- CaFe2O4-type SrIn₂O₄: r²SCAN mean on site force constant (Sr) 134 N/m, mean on site force constant (In) 253 N/m, mean on site force constant (O) 159 N/m
- Ag2 O7 P2 Pd1 (C2/c): r2SCAN with spin–orbit coupling (remark: The undoped crystal's own electrons and holes change the coefficient by 10 μV/K or more up to 10¹⁸ per cm³ at 900 K, and the second set's often at heavier doping and lower temperature too. Those values hang on the gap, and on giving electrons and holes the same relaxation time. r2SCAN usually makes a gap too narrow. HSE06 gives these bands a gap of 3.13 eV) undoped Seebeck coefficient (best conducting, 900 K) -429 μV/K, undoped Seebeck coefficient (second, 900 K) -373 μV/K, undoped Seebeck coefficient (third, 900 K) 245 μV/K
- MnMo₂O₈ (manganese molybdenum oxide) (P1̄), T/K = 300: r2SCAN+U+rVV10 median free path (heat carriers) 50 nm, median speed (heat carriers) 3.2 km/s, median lifetime (heat carriers) 14 ps
- ZnGa2Te4 (P-42m), holes: HSE06 with spin–orbit coupling highest power factor over relaxation time (with a coefficient of at least 100 microvolt per K, 600 K) 22 ×10¹⁰ W/(m K² s)
- Ba3CrS5 (P63/mcm): r2SCAN+rVV10 nearest neighbours (Cr–S) 2.46 Å, nearest neighbours (S–S) 3.03 Å, nearest neighbours (Ba–S) 3.04 Å
- As2 Mg3 O8 (P2₁/c): r²SCAN rms displacement at 298 K (O, a) 0.092 Å, rms displacement at 298 K (O, b) 0.087 Å, rms displacement at 298 K (O, c) 0.096 Å
- Ge1 O6 Pd2 (C2/m): r2SCAN+rVV10 and r2SCAN strongest infrared line 564 cm-1, strongest infrared line's intensity 1449 km/mol, total infrared intensity 5794 km/mol, highest polar longitudinal frequency 664 cm-1
- Cu1 In3 P2 Te2 (P4̄m2): r2SCAN+rVV10 highest phonon frequency 328 cm-1, highest longitudinal phonon frequency at gamma 320 cm-1, mean phonon frequency 161 cm-1, Debye temperature of the mean phonon frequency 308 K, widest phonon gap 104 cm-1, zero point energy 29.9 meV/atom
- Cr₄SnSe₈ (chromium tin selenide) (F4̄3m): r²SCAN highest mode slope 5.4 cm-1/GPa, highest mode Gruneisen parameter 0.95, least Gruneisen parameter of modes from 50 cm-1 0.0, bulk modulus 51 GPa
- SbBO4 (I41/amd): r²SCAN strongest infrared line 807 cm-1, strongest infrared line's intensity 2377 km/mol, total infrared intensity 6206 km/mol, highest polar longitudinal frequency 1148 cm-1
- S2 Te1 Y2 (Immm): r2SCAN+rVV10 and r2SCAN strongest infrared line 262 cm-1, strongest infrared line's intensity 1055 km/mol, total infrared intensity 2561 km/mol, highest polar longitudinal frequency 367 cm-1
- ScAlO₃ perovskite: r²SCAN static permittivity 18.2
- FeMo₃S₄ (iron molybdenum sulfide) (P1̄): r²SCAN calculated band gap 0.46 eV
- Br1 Cl1 Eu2 F2 (P4mm), T/K = 300: r²SCAN median speed (heat carriers along the worst direction) 1.2 km/s, median lifetime (heat carriers along the worst direction) 9.2 ps
- D022 HfGa₃ (I4/mmm): r²SCAN resistivity at 300 K (a) 11 μΩ cm, resistivity at 300 K (c) 12 μΩ cm
- InAl₂Sb₃ (indium aluminum antimonide) (Cc), electrons as charge carriers: r2SCAN with spin–orbit coupling Seebeck coefficient at 300 K (doping 1e+18 per cm³) -491 μV/K, Seebeck coefficient at 300 K (doping 1e+19 per cm³) -299 μV/K, Seebeck coefficient at 300 K (doping 1e+20 per cm³) -138 μV/K, Seebeck coefficient at 300 K (doping 1e+21 per cm³) -48 μV/K
- Ag2Mo2O7 (P-1): r²SCAN static permittivity 16.7; vs experiment: static permittivity 13.3 (ceramic, microwave frequency, sintered at 460 °C)
- La4 Mg1 O13 Si3 (P6₃): r²SCAN vibrational free energy (50 K) 74 meV/atom, vibrational free energy (100 K) 73 meV/atom, vibrational free energy (200 K) 63 meV/atom, vibrational free energy (298 K) 47 meV/atom, vibrational free energy (600 K) -38 meV/atom, vibrational free energy (1000 K) -205 meV/atom
- MgP₂ (magnesium phosphide) (Cmce): r2SCAN with spin–orbit coupling (remark: The undoped crystal's own electrons and holes change the coefficient by 10 μV/K or more up to 10¹⁸ per cm³ at 900 K, and the second set's often at heavier doping and lower temperature too. Those values hang on the gap, and on giving electrons and holes the same relaxation time. r2SCAN usually makes a gap too narrow. HSE06 gives these bands a gap of 1.31 eV) undoped conductivity over relaxation time (a, 600 K) 0.00022 ×10¹⁸ per Ω m s, undoped conductivity over relaxation time (a, 900 K) 0.010 ×10¹⁸ per Ω m s, undoped conductivity over relaxation time (b, 600 K) 0.00032 ×10¹⁸ per Ω m s, undoped conductivity over relaxation time (b, 900 K) 0.015 ×10¹⁸ per Ω m s, undoped conductivity over relaxation time (c, 600 K) 0.00019 ×10¹⁸ per Ω m s, undoped conductivity over relaxation time (c, 900 K) 0.0077 ×10¹⁸ per Ω m s
- CaAlH₅ (calcium aluminum hydride) (P2₁/c): r²SCAN rms displacement along one axis at 298 K (Ca) 0.101 Å, rms displacement along one axis at 298 K (Al) 0.092 Å, rms displacement along one axis at 298 K (H) 0.159 Å
- Ga2 Se1 Te3 Zn1 (P1), electrons as charge carriers: r2SCAN with spin–orbit coupling Seebeck coefficient at 900 K (doping 1e+18 per cm³) -530 μV/K, Seebeck coefficient at 900 K (doping 1e+19 per cm³) -341 μV/K, Seebeck coefficient at 900 K (doping 1e+20 per cm³) -196 μV/K, Seebeck coefficient at 900 K (doping 1e+21 per cm³) -100 μV/K
- MnHfSe4 (P2/m): r2SCAN+rVV10 mean phonon frequency (Mn) 201 cm-1, mean phonon frequency (Hf) 99 cm-1, mean phonon frequency (Se) 147 cm-1
- MgZn₃S₄ (magnesium zinc sulfide) (I4̄2m), T/K = 300: r²SCAN lattice thermal conductivity 19 W/(m K), isotopically pure lattice thermal conductivity 20 W/(m K), lattice thermal conductivity in 100 nm grains 6.2 W/(m K), lattice thermal diffusivity 10 mm²/s, isochoric heat capacity 1.83 MJ/(m³ K), heat capacity weighted anharmonic linewidth percent of frequency 1.4
- TlSbO2 (C2/c), at 300 K: r2SCAN+rVV10 median speed (heat carriers along the worst direction) 0.97 km/s, median lifetime (heat carriers along the worst direction) 17 ps
- B12 H12 Na2 (P2₁/c): r²SCAN (remark: without LO-TO splitting) top optical phonon 2602 cm-1
- BaIn₂Se₄ (barium indium selenide) (I422), T/K = 300: r2SCAN+rVV10 frequency below which heat is carried in 100 nm grains (50%) 43 cm-1, frequency below which heat is carried in 100 nm grains (90%) 95 cm-1
- defect chalcopyrite HgGa₂Se₄: r2SCAN and r2SCAN+rVV10 static permittivity 12.3
- InGa₂Sb₃ (indium gallium antimonide) (Cc), T/K = 300: r2SCAN+rVV10 frequency below which heat is carried (50%) 29 cm-1, frequency below which heat is carried (90%) 79 cm-1
- L12 NbRu₃, T/K = 300: r²SCAN cubic forces at classical thermal displacements percent of harmonic 16, four phonon percent of heat carrying phonons scattering 19, tunnelling percent of conductivity 1
- TlAsF6 (R-3): r²SCAN volume 15.2 Å³/atom
- HgIr2S4 (Fd-3m), at 300 K: r²SCAN frequency below which heat is carried (50%) 39 cm-1, frequency below which heat is carried (90%) 156 cm-1
- NbTe₄ (niobium telluride) (P4/mcc): r2SCAN+rVV10 percent change of axes for 1 percent of volume (a) 0.33, percent change of axes for 1 percent of volume (c) 0.35